orthorhombic Ge4 V1 Zr1 (F222)
functional: SevenNet-0 (machine-learned potential)
shear modulus (Hill average): 40.59 GPa
Young's modulus (Hill average): 109.3 GPa

PtS2, sheet
functional: r2SCAN meta-GGA
remark: without LO-TO splitting
top optical phonon: 341 cm-1

cubic Al4 Ba1 Hf1 (F-43m), +2% biaxial strain in the (111) plane
functional: DFT (PBE)
lattice constant a: 8.048 Å
density: 5.404 g/cm³
mean distance to the nearest neighbour: 2.960 Å
shortest distance from Al to its first shell of neighbours: 2.802 Å
longest distance from Al to its first shell of neighbours: 2.912 Å
strain normal to the (111) plane: -1.669 %

Ga2AsP (Cm), -1% uniaxial strain along [001]
functional: DFT (PBEsol)
longest distance from P to its first shell of neighbours: 2.361 Å
mean transverse strain: 0.170 %

cubic Ni3 Pt1 (Fm-3m)
functional: DFT-LDA
net moment: 0.00 μB/atom
measured: Ni0.75Pt0.25 (alloy): saturation moment per atom = 0.44 μB

trigonal Cd1 Co2 O3 (P3m1), at 16 GPa
functional: RPBE
net moment: 0.87 μB/atom

monoclinic Ge7 Si4 Sn1 (Cm), -0.75% biaxial strain in the (010) plane
functional: PET-OMat-S (machine-learned potential)
volume: 23.2 Å³/atom

YTiO3 (Pm-3m)
functional: DFT-LDA
energy of formation: -3.38 eV/atom